First-principles data

Within PET-MAD-S 1.6 (machine-learned potential), the (101) surface plane of Ba2La4As3N2 [I4/mmm, #139] (4.8 Å thin film) is found to have a surface energy of 0.63 J/m2.
Within r2SCAN, the (010) surface plane of Cs2PdBi2 [Cmcm, #63] (15.1 Å thin film) is found to have a surface energy of 0.15 J/m2.
The (001) surface plane of CaLaSe2 [I41/amd, #141] (17.8 Å thin film) was studied in r2SCAN, where its surface energy equals 0.50 J/m2.
Within PBEsol, the (110) surface of Ta5WMo4 [P4/mmm] (9.0 Å film) is found to have a surface energy of 3.01 J/m2.
The (100) surface plane of SrAgTeF [P4/nmm, #129] (10.7 Å thin film) was studied in r2SCAN+SOC, where its surface energy equals 0.59 J/m2.
The (10-10) surface plane of Sc3Pd2Ni [P-3m1, #164] (3.9 Å thin film) was studied in PBEsol (remark: doubtful: this method may have relaxed the cell to another structure than the given one), where its surface energy equals 1.53 J/m2.
The (100) surface of Pd2ZnIn2 [P4/mbm] (10.3 Å film) was studied in PBEsol, where its surface energy equals 1.46 J/m2.
The (11-20) surface of KRhTe2 [R3m] (4.1 Å film) was studied in r2SCAN, where its surface energy equals 0.46 J/m2.